1. Li2AgHF2 (#164), -2.25% isotropic strain within the (0001) plane: PBE+D3(BJ) calculated bandgap 0.00 eV